DFT results

Within r²SCAN+U, NbMnCd₂O₆ (space group C2/m) is found to have a net magnetization of 0.00 Bohr magnetons per atom.